Calculated properties

According to HSE06, the (110) orthorhombic Zr₃WN₆ surface (Cmc2₁) (N termination above ZrN, from the bulk band edges) has a CBM depth below vacuum of 3.32 eV.

According to HSE06, the (0001) 1T-ZrS₂ surface (P3̄m1) (S termination above Zr, from the bulk band edges) has a CBM depth below vacuum of 5.19 eV.